Formula; Space group; Theory; Result
orthorhombic Ga2MoTi8; Immm, no. 71; r2SCAN meta-GGA; "states at the Fermi level per eV per atom of its element (Ti 3d) 0.90; states at the Fermi level per eV per atom of its element (Mo 4d) 0.23; states at the Fermi level per eV per atom of its element (Ga 4s) 0.013; states at the Fermi level per eV per atom of its element (Ga 4p) 0.16"
triclinic C12H8Cl2O9Pb2S2; P-1, no. 2; r²SCAN+rVV10; volume 12.2 Å³/atom
monoclinic Mo4V3Ti4; C2/m, no. 12; r2SCAN meta-GGA; elastic constant (C46) -14.5 GPa
C10H7ClN4O7; P-1; r²SCAN+rVV10 shifted to the HSE06 gap; "refractive index at long wavelengths 1.80; electronic permittivity 3.26; refractive index at 589 nm 1.87; birefringence at long wavelengths 0.345; birefringence at 589 nm 0.408; Abbe number 16"
orthorhombic ruthenium dioxide; Pbcn, no. 60; r2SCAN meta-GGA; "states at the Fermi level per eV per atom of its element (Ru 4d) 0.42; states at the Fermi level per eV per atom of its element (O 2p) 0.094"
orthorhombic ULa2S5; Pnma, no. 62; r2SCAN meta-GGA; "calculated least direct gap 0.33 eV; calculated band gap with spin-orbit coupling 0.11 eV"
monoclinic Tc2CuBa3O9; C2/m, no. 12; r2SCAN meta-GGA; net magnetic moment 0.00 μB/atom
Sr2CaAg9; R-3m; r2SCAN meta-GGA; "mean Bader basin volume (Sr) 20.0 Å³; mean Bader basin volume (Ca) 16.2 Å³; mean Bader basin volume (Ag) 23.4 Å³"